crystal	space group	system	method	remark	result	measured
Sr2Ga2Ge	C2/m	-	DFT (LDA)	-	density of states within about 0.4 eV of the Fermi energy 0.440 states/eV per atom	-
NbS	P-3m1	B(S) defect, on 1 of 18 sublattice sites	DFT-PBEsol	-	density of states within about 0.4 eV of the Fermi energy 0.581 states/eV per atom	-
Mn6Co5Ni	Immm	neutral V(Mn) defect (next to 6 Co and 2 Ni), periodic cell with 24 atoms	DFT-HSE06	doubtful: the cells may be in different spin or electronic states, so their differences needn't come from the stated change	density of states within about 0.4 eV of the Fermi energy 0.370 states/eV per atom; DOS spin polarization near EF -47.18 %; total magnetic moment per cell 58.24 μ_B	-
HfPt3Se5Te3	P3m1	neutral Pt vacancy (site 3 of 3), 36-atom cell	r²SCAN+D3(BJ)	-	density of states within about 0.4 eV of the Fermi energy 0.325 states/eV per atom	-
Pt5Cu3	R-3m	neutral V(Cu) defect, periodic cell with 32 atoms	WC	-	density of states within about 0.4 eV of the Fermi energy 0.817 states/eV per atom	-
Au3CuSn4	P-3m1	-	DFT-PBEsol	-	density of states within about 0.4 eV of the Fermi energy 0.353 states/eV per atom	-
IrPd3	I4/mmm	-	r²SCAN+SOC	-	density of states within about 0.4 eV of the Fermi energy 1.291 states/eV per atom	-
Sc2AgGa2	C2/m	-	MVS	-	density of states within about 0.4 eV of the Fermi energy 0.545 states/eV per atom	-
MgW4Ir5	P4/mmm	-	DFT-r2SCAN	doubtful	density of states within about 0.4 eV of the Fermi energy 0.532 states/eV per atom	-
Sr2MgAg3Bi4	C222	-	DFT-PBEsol	-	density of states within about 0.4 eV of the Fermi energy 0.187 states/eV per atom	-
SrIrCoO6	P312	-	optPBE-vdW	-	density of states within about 0.4 eV of the Fermi energy 0.693 states/eV per atom	-
Hf3ZrO	Pm-3m	-	HSE12s	-	density of states within about 0.4 eV of the Fermi energy 0.567 states/eV per atom	-
Zr8Al4CN3	P-3m1	-	DFT-r2SCAN	-	density of states within about 0.4 eV of the Fermi energy 0.360 states/eV per atom	-
Pt2Se3Te	C2/m	-	DFT (LDA)	-	density of states within about 0.4 eV of the Fermi energy 0.330 states/eV per atom	-
Ba4MgCd3	Im-3m	-	DFT (LDA)	-	density of states within about 0.4 eV of the Fermi energy 0.844 states/eV per atom	-
Y3Mn2Ni7	C2/m	Re(Mn) defect, on 1 of 6 sublattice sites	SOGGA11	-	density of states within about 0.4 eV of the Fermi energy 0.981 states/eV per atom; DOS spin polarization near EF -7.84 %; total magnetic moment per cell 13.6 μ_B; largest atomic spin magnetic moment 2.481 μ_B	-
Al5S8	F-43m	-	DFT-HSE06	-	density of states within about 0.4 eV of the Fermi energy 0.364 states/eV per atom	-
Nb5O2	I4/mmm	-	optB88-vdW	-	density of states within about 0.4 eV of the Fermi energy 0.618 states/eV per atom	-
FeAl6Si2	P-62m	Ge substituting for Si, 1 in 6	HISS+SOC	-	density of states within about 0.4 eV of the Fermi energy 0.233 states/eV per atom	-
Au3SnBi2	Fmmm	-	DFT-PBEsol	-	density of states within about 0.4 eV of the Fermi energy 0.448 states/eV per atom	-
CaAu2	Imma	-	BEEF-vdW	-	density of states within about 0.4 eV of the Fermi energy 0.329 states/eV per atom	-
B2 CoFe	-	-	DFT-r2SCAN	-	density of states within about 0.4 eV of the Fermi energy 0.471 states/eV per atom; DOS spin polarization near EF -48.09 %; largest atomic spin magnetic moment 2.978 μ_B	ordered moment = 3 μB (B2, for Fe, ordered alloy, approximate value, polarised neutron diffraction)
TaW3S5Se3	Cm	neutral Se(W) defect (site 2 of 3), periodic cell with 24 atoms	rVV10	-	density of states within about 0.4 eV of the Fermi energy 0.205 states/eV per atom	-
TiMoMn4	F-43m	-	optB86b-vdW	-	density of states within about 0.4 eV of the Fermi energy 1.466 states/eV per atom	-